clean nickel (111) surface, ordered monolayer of the carboxylic acid C11H5F17O2 (R-COOH → RCOO* + ½ H2, R = 1H,1H,2H,2H-perfluorodecyl), packing density 2.4 molecules/nm², 1 per supercell / BEEF-vdW on rev-vdW-DF2 geometries (remark: not checked against measurements; uncertain by about 0.2 μB) / coating-induced spin moment change of the ferromagnetic slab: 0.2 μB per molecule
clean cobalt (0001) surface, ordered monolayer of the thiol C12H26S (R-SH → RS* + ½ H2, R = dodecyl), packing density 4.76 molecules/nm², 1 per supercell / optB88-vdW on rev-vdW-DF2 geometries (remark: not checked against measurements; uncertain by about 0.2 μB) / coating-induced spin moment change of the ferromagnetic slab: -0.7 μB per molecule